the reaction Ru(tmm)(CO)3* → Ru(CO)3* + tmm* on Ru(10-15) precovered with 8.9 CO per nm² (1.69 nm² cell, tmm: trimethylenemethane) was studied in r2SCAN+rVV10//rev-vdW-DF2 (remark: the same calculation in rev-vdW-DF2 missed its lab check on clean surfaces' barriers; the saddle has no imaginary mode on a rigid slab), where its energy of the activated complex relative to the reactant in the gas phase equals -2.81 eV.
the reaction Ir(CH2CHCHCH2)(Cp)* → Ir(CH2CHCHCH2)* + (Cp)* on Ir(111) precovered with 1.9 (Cp) per nm² (1.61 nm² cell) was studied in rev-vdW-DF2 (remark: this method missed its lab check on clean surfaces' barriers; the layer has a lower arrangement that the search missed; any barrier to entering the layer is left out; DFT didn't follow the whole path), where its energy of the activated complex relative to the reactant in the gas phase equals 0.18 eV.
MoO2Cl2* → MoO2Cl* + Cl* on Mo(110) precovered with 14.3 Al/nm² (1.12 nm² cell) was studied in r2SCAN+rVV10//rev-vdW-DF2 (remark: the same calculation in rev-vdW-DF2 missed its lab check on clean surfaces' barriers), where its energy of the activated complex relative to the reactant in the gas phase equals -3.91 eV and its transition-state destabilization relative to the clean surface, both energies referenced to the gas (positive = less stable) equals 1.14 eV.
the surface reaction CH3CH(CH3)OH* → CH3CH(CH3)O* + H* on the (111) face of rhodium at an initial methylcyclopentadienyl (MeCp) coverage of 1.9 nm⁻² (1.57 nm² cell) was studied in rev-vdW-DF2 (remark: this method missed its lab check on clean surfaces' barriers; any barrier to entering the layer is left out), where its energy of the activated complex relative to the reactant in the gas phase equals -0.09 eV.
Within r2SCAN+rVV10//rev-vdW-DF2, AlH(CH3)2* dissociation to Al(CH3)2* and H* on the Al/Ni-terminated NiAl(110) surface with 22.4 preadsorbed Ni atoms per nm² (0.94 nm² cell) (remark: the same calculation in rev-vdW-DF2 missed its lab check on clean surfaces' barriers; may include the slab's own magnetism) is found to have an energy of the activated complex relative to the reactant in the gas phase of -3.02 eV and a transition-state destabilization relative to the clean surface, both energies referenced to the gas (positive = less stable) of -0.98 eV.